Within r2SCAN ΔSCF on r2SCAN+rVV10 geometries, a C atom (bonded to O and Ru, and to 3 Mo of the surface; one of 2 alike) of intact adsorbed tricarbonyl(1,3-cyclohexadiene)ruthenium on Mo(110)-(2×1) with 0.5 ML of O in threefold hollow sites (θ = 0.89 nm⁻²) (remark: not checked against measurements; a bond of the surface opens) is found to have a core-level C 1s binding-energy shift (relative to C bonded to O and Ru in gaseous Ru(chd)(CO)3, after adding the adsorbate-free surface's work function) of -3.27 eV, an initial-state part of the C 1s shift (relative to C bonded to O and Ru in gaseous Ru(chd)(CO)3, after adding the adsorbate-free surface's work function) of 0.22 eV and a final-state (screening) part of the C 1s shift (relative to C bonded to O and Ru in gaseous Ru(chd)(CO)3, after adding the adsorbate-free surface's work function) of -3.49 eV.
Within DFT (PBEsol), the band of the torsion of OH bonded to Ga (mixed with the bend of OH bonded to In and Zr; 2 modes per cell) at the reacting site after the step O-ZrCl3* + H2O → O-ZrCl2(OH)* + HCl (earlier: ZrCl4 binds at O-H and loses Cl as HCl) on a-InGaZnO4 with 6.9 surface OH sites per nm² (supercell cross-section 1.2 nm²) (remark: not checked against measurements; one small patch, and a learned potential made the glass; other bonds also changed, which the equation doesn't show; the product may have lower forms) is found to have an IR intensity per cell with the field normal to the surface of 17 km/mol.
Within optB88-vdW on rev-vdW-DF2 geometries, an ordered monolayer of the amine C4H11N (R-NH2 → RNH2*, R = butyl) on bare Ru(10-10) (remark: not checked against measurements; a small difference, which magnifies errors) is found to have a differential reaction energy per molecule from 3.49 to 4.36 molecules/nm² (negative = favorable) of -1.4 eV.
the reaction H2O2* → 2 OH* on Rh(111) precovered with 1.3 hfac per nm² (1.57 nm² cell, hfac: hexafluoroacetylacetonate) was studied in r2SCAN+rVV10//rev-vdW-DF2 (remark: not checked against measurements; an adsorbed state may be short-lived; the slab's lower magnetic state isn't used), where its ΔE_rxn (species adsorbed separately) equals -3.05 eV.
Within HSE06-D3(BJ)//r2SCAN+rVV10, the reaction Al(py)* + pyridine(g) → Al(py)2* (py = pyridine) at a top Al atom (originally bonded to 5 F) on α-AlF3(11-20) (1.39 nm^2 surface supercell) (remark: not checked against measurements; a state may be metastable) is found to have a reaction energy for uptake of the ligand of -1.48 eV.
Within r2SCAN+rVV10, a loss peak (mostly the O-H stretch of weakly hydrogen-bonded OH bonded to Si; the higher in wavenumber of 2 such) in the infrared difference spectrum (after less before, reacting groups only, field normal to the surface, 20 cm-1 line width) of the step O-H* + Hf(MeCp)2Me(OMe) → O-Hf(MeCp)2(OMe)* + CH4 on hydroxylated α-cristobalite SiO2(101) (single silanols, 4.9 OH/nm²) (supercell cross-section 1.6 nm²) (remark: not checked against measurements; the product may have lower forms) is found to have an infrared (IR) absorption intensity lost per simulation cell, as for one line of the same height of 8.9 km/mol.
Within rev-vdW-DF2, HI on EtCp-precovered Ir(111) (1.9 EtCp/nm²) (cell cross-section 1.61 nm^2) is found to have an intramolecular I–H bond length of the adsorbed species of 1.67 Å.
Within r2SCAN+rVV10, a 6-atom W cluster on bare RuAl(110) (lowest form found, unreacted with the surface) (remark: this method missed its lab check; the program warned about an electronic state; the slab's magnetism may be an artefact) is found to have an energy released per atom when isolated adatoms aggregate into the cluster (positive if exothermic) of 0.48 eV, an energy to remove one atom from the cluster as an isolated adatom of 0.47 eV, a ΔE per atom relative to bulk metal of 1.62 eV, a per-atom atomisation energy of the adsorbed cluster into gas-phase atoms, leaving the clean slab of 6.73 eV, a dissociation energy into adsorbed 4-atom and 2-atom clusters of 1.40 eV and a dissociation energy into adsorbed 3-atom and 3-atom clusters of 1.70 eV.
Within r2SCAN+rVV10, an individual Pt adatom on Cu(110) at +3% (tensile) in-plane biaxial strain (remark: this method missed its lab check on metal adatoms; one such structure, met by chance) is found to have an adsorption energy vs. the gas-phase atom in the incorporated or restructured geometry of -6.220 eV.
Within PBEsol + non-self-consistent spin-orbit coupling on rescaled r2SCAN geometries, a freestanding 1.88-nm-thick (101)-oriented thin film of tetragonal HfAl3 (I4/mmm) (D0₂₂ structure, 21 atomic layers, Al-terminated on both faces with the cut 0.90 Å above the next Al layer, 300 K, current along [010]) (remark: not checked against measurements; partly reconstructed from the ideal cut) is found to have a Sharvin conductance per width G_Sh/W at a Fermi-level offset of -0.2 eV of 10.8 G₀/nm, a Sharvin conductance per width G_Sh/W at a Fermi-level offset of -0.1 eV of 10.3 G₀/nm, a Sharvin conductance per width G_Sh/W at a Fermi-level offset of +0.1 eV of 9.00 G₀/nm and a Sharvin conductance per width G_Sh/W at a Fermi-level offset of +0.2 eV of 8.54 G₀/nm.
Within HSE06 hybrid DFT, a substitutional tin impurity at the hafnium site neighboring an interstitial nitrogen atom in monoclinic HfO2 (charge +2, spin 1/2, about C1 symmetry, nucleus: Hf with 7 O at 2.02 to 2.24 Å and 1 N at 2.60 Å, 2.6 Å from the atom with the most spin) (remark: the isotropic part lacks core polarization) is found to have a ¹⁷⁷Hf principal hyperfine coupling constant (smallest in magnitude) of 7.97 MHz, a principal component of A(¹⁷⁷Hf) with the second-largest magnitude of 8.92 MHz and a ¹⁷⁷Hf HFC principal value A_ii (greatest in magnitude) of 10.7 MHz.
Within PBEsol on r2SCAN+rVV10 geometries, an unsupported (100) nanosheet comprising 6 cationic layers of antipolar Pbca-ZrO2 (indexed with a = 10.1 Å, b = 5.3 Å, c = 5.1 Å, coverage of 3 H2O per 27 Å² on each surface) (remark: the same calculation in r2SCAN+rVV10 missed its lab check; the bare film is only metastable) is found to have a ΔE per adsorbed H2O with respect to the clean film (negative when adsorption is favored) of -1.263 eV.
Within DD-RSH-CAM, a substitutional hafnium impurity at the bismuth site in alpha-Bi2Te3 (remark: a further charge may be stable; this method missed its lab check) is found to have a maximum stable charge state of 1 e and a lowest charge state that is stable of 0.00 e.
The etch step (*N)2(*NH)Si(NH2) + HF(g) → (*N)(*NH)SiF(NH2) + *NH (HF breaking the Si-N back bond (to *N), with a neighbouring group of the surface as the proton's relay) on β-Si3N4(0001) surface with 6.0 NH2 and 6.0 NH groups per nm² (1.50 nm^2 surface supercell) was studied in ωB97M-V//r2SCAN+rVV10 (remark: r2SCAN+rVV10 missed its lab check on barriers), where its reverse reaction barrier equals 1.54 eV.
Within r2SCAN meta-GGA, extra O atom at an interstitial site near the amorphous SiO2/amorphous InGaZnO4 interface (d = 3.7 Å from interface 1 into a-InGaZnO4, bonding: 1 O (q = +2), 2 Ga + 1 In (q = -2), E_F = VBM of a-InGaZnO4, reference: molecular O2) (remark: one site in one model; includes a wider rearrangement of the stack; its depth differs with its charge; not checked against measurements) is found to have a formation energy of the +1 charge state of 0.86 eV.
Within r2SCAN+rVV10//rev-vdW-DF2, the reaction Ni(iPr-dad)2* → Ni(iPr-dad)* + iPr-dad* on Al/Ni-terminated NiAl(110) precovered with 21.9 Ni per nm² (1.64 nm² cell, iPr-dad: 1,4-diisopropyl-1,4-diazabutadiene) (remark: the same calculation in rev-vdW-DF2 missed its lab check on clean surfaces' barriers; the barrier may be far too high, as the path may not begin at the reactant's lowest pose; may include the slab's own magnetism; the program warned about an electronic state; DFT didn't follow the whole path) is found to have an E_TS − E(gas-phase reactant) of -2.34 eV.